Calculated properties

An O atom (neighbours Ga at 1.85 Å (which has 4 O), Zn at 2.03 Å (4 O), Zn at 2.07 Å (4 O), Zn at 2.09 Å (4 O)) in amorphous InGaZnO4 (cooled at 3 K/ps) (defect-free, quenched sample 4, 1 eV broadening, energy scale calibrated to ZnO's measured peak) was studied in r²SCAN with half a core hole (remark: not checked against measurements; a learned potential made the glass), where its O K-edge σ_abs at peak 1 of 2 equals 1.33 Mb and its X-ray absorption cross-section σ at the 2nd of 2 O K-edge peaks equals 1.15 Mb.
Within r²SCAN on RPBE geometries, F in an interstitial site at an edge ⟨a⟩ dislocation on the basal plane of cobalt (Co) (P63/mmc) (dislocation with 1/3⟨11-20⟩ Burgers vector on the (0001) slip plane, line parallel to ⟨1-100⟩, supercell length 8.7 Å per defect along the line) (remark: this method missed its lab check in other metals; this method wrongly puts fcc cobalt below hcp) is found to have a defect–dislocation binding energy, positive for attraction of 0.63 eV.